Computed values

When the gas-phase dissociative electron attachment e⁻ + SeMe(CF3) → SeMe⁻ + CF3 is calculated with B2GP-PLYP-D3(BJ)//ωB97X-D3(BJ) (remark: not checked against measurements), the thermochemical threshold energy at 0 K is 1.01 eV.
We ran ωB97M-V//ωB97X-D3(BJ) on Br⁺ fragment ion production via e⁻ + BClBr → BCl + Br⁺ + 2e⁻ in the gas phase (remark: not checked against measurements) and found that its thermochemical threshold energy at 0 K is 14.23 eV.
We ran B2GP-PLYP-D3(BJ)//ωB97X-D3(BJ) on the O-loss channel forming ReOCl$_{3}$⁻ in DEA to gaseous ReO$_{2}$Cl$_{3}$ (remark: not checked against measurements) and found that its thermochemical threshold energy at 0 K is 2.36 eV.
We ran r2SCAN-D4//ωB97X-D3(BJ) on the gas-phase dissociative electron attachment e⁻ + TaCpCl4 → TaCpCl3 + Cl⁻ (remark: not checked against measurements) and found that its thermochemical threshold energy at 0 K is -0.17 eV.